Simulation summary

| compound | system | functional | remark | thermodynamic threshold energy at 0 K [eV] |
|---|---|---|---|---|
| the gas-phase dissociative electron attachment e⁻ + InMe3(NCMe) → InMe2(NCMe)⁻ (as loosely held pieces) + CH3 | NCMe: acetonitrile | B2GP-PLYP-D3(BJ)//ωB97X-D3(BJ) | not checked against measurements | 1.47 |
| dissociation of an isolated CF₃OH molecule into CF₃O and H⁻ upon capture of a free electron | parent molecule: trifluoromethanol | PBE0-D3(BJ)//ωB97X-D3(BJ) | not checked against measurements | 4.27 |
| the gas-phase ion-pair formation e⁻ + NEt2 → CH3CHNCH2CH3⁺ + H⁻ + e⁻ | parent molecule: diethylaminyl radical | B2GP-PLYP-D3(BJ)//ωB97X-D3(BJ) | not checked against measurements | 9.23 |
| gas-phase dissociative ionization e⁻ + CoCl2(OMe2) → CoCl(OMe2)⁺ + Cl + 2 e⁻ | - | PBE0-D3(BJ)//ωB97X-D3(BJ) | not checked against measurements | 10.90 |
| gas-phase ion-pair formation e⁻ + AsCl2(NEt2) → AsCl2⁻ + NEt2⁺ (rearranged) + e⁻ | - | r2SCAN-D4//ωB97X-D3(BJ) | not checked against measurements; a ground state's spin is unsure | 5.95 |
| the gas-phase dissociative electron attachment e⁻ + Si2H5(NiPr2) → NiPr2 + Si2H5⁻ | parent molecule: (diisopropylamino)disilane | PBE0-D3(BJ)//ωB97X-D3(BJ) | not checked against measurements | 1.70 |
| F⁺ fragment ion production via e⁻ + CF₃OCHF₂ → CHF₂OCF₂ + F⁺ + 2e⁻ in the gas phase | parent molecule: difluoromethyl trifluoromethyl ether | B2GP-PLYP-D3(BJ)//ωB97X-D3(BJ) | this method's mean absolute error is over its lab check's limit | 22.68 |
| electron-impact ion-pair formation from gas-phase HfCl₃(OH) giving HfCl₂(OH)⁺ and Cl⁻ | - | CCSD(T)//ωB97X-D3(BJ) | not checked against measurements | 9.09 |
| gas-phase dissociative ionization e⁻ + MoMeF2 → MoF2 + CH3⁺ + 2 e⁻ | - | CCSD(T)//ωB97X-D3(BJ) | not checked against measurements | 12.41 |
| gas-phase dissociative attachment (e + Ga(SiCl₃)Cl₂ → SiCl₃⁻ + GaCl₂) | - | r2SCAN-D4//ωB97X-D3(BJ) | not checked against measurements | -0.04 |
| gas-phase ion-pair formation e⁻ + Si(SiMe3)F2 → Si(SiMe3)F⁺ + F⁻ + e⁻ | - | r2SCAN-D4//ωB97X-D3(BJ) | not checked against measurements | 9.65 |
| gas-phase dissociative electron attachment e⁻ + Si(iBu)Cl3 → Si(iBu)Cl2⁻ + Cl | - | ωB97M-V//ωB97X-D3(BJ) | not checked against measurements | 2.54 |
| gas-phase dissociative ionization e⁻ + NiPr → iPr + N⁺ + 2 e⁻ | parent molecule: isopropylnitrene | CCSD(T)//ωB97X-D3(BJ) | not checked against measurements | 17.48 |
| gas-phase dissociative electron attachment e⁻ + CoCl2(NMe3) → CoCl(NMe3)⁻ + Cl | - | PBE0-D3(BJ)//ωB97X-D3(BJ) | not checked against measurements | 3.99 |
| electron-impact ion-pair formation from gas-phase CF₃CF₂CH₃ giving CH₃CF₂CF₂⁺ and F⁻ | parent molecule: 1,1,1,2,2-pentafluoropropane | PBE0-D3(BJ)//ωB97X-D3(BJ) | not checked against measurements | 10.58 |
| gas-phase dissociative ionization e⁻ + GeMe3Br → GeMe3⁺ + Br + 2 e⁻ | - | CCSD(T)//ωB97X-D3(BJ) | not checked against measurements | 10.21 |
| gas-phase dipolar dissociation e⁻ + RuH₂(CO)₄ → RuH₂(CO)₃⁻ + CO⁺ + e⁻ | - | B2GP-PLYP-D3(BJ)//ωB97X-D3(BJ) | not checked against measurements | 13.93 |
| dissociative ionization of gaseous Ti(NCO)₄ to Ti(NCO)₃⁺ + NCO + 2e⁻ by electron impact | - | PBE0-D3(BJ)//ωB97X-D3(BJ) | not checked against measurements | 12.34 |
| Te–F bond scission on electron attachment to gas-phase TeF giving Te⁻ and neutral F | - | ωB97M-V//ωB97X-D3(BJ) | not checked against measurements | 1.60 |
| gas-phase dissociative electron attachment e⁻ + Ga(CH2tBu)Cl2 → GaCl2 + CH2tBu⁻ | - | B2GP-PLYP-D3(BJ)//ωB97X-D3(BJ) | not checked against measurements | 3.13 |
| O⁺ fragment ion production via e⁻ + SbOF₂ → SbF₂ + O⁺ + 2e⁻ in the gas phase | - | B2GP-PLYP-D3(BJ)//ωB97X-D3(BJ) | not checked against measurements | 16.73 |
| H⁺ fragment ion production via e⁻ + RuH(CO)₄ → Ru(CO)₄ + H⁺ + 2e⁻ in the gas phase | - | B2GP-PLYP-D3(BJ)//ωB97X-D3(BJ) | not checked against measurements | 15.70 |
| gas-phase dissociative ionization e⁻ + Zr(NMe2)(OH)2 → Zr(NMe2)(OH) + OH⁺ + 2 e⁻ | - | ωB97M-V//ωB97X-D3(BJ) | not checked against measurements; a ground state's spin is unsure; spin-contaminated | 18.67 |
| dissociation of an isolated IrH₂ molecule into IrH and H⁻ upon capture of a free electron | - | PBE0-D3(BJ)//ωB97X-D3(BJ) | not checked against measurements | 2.40 |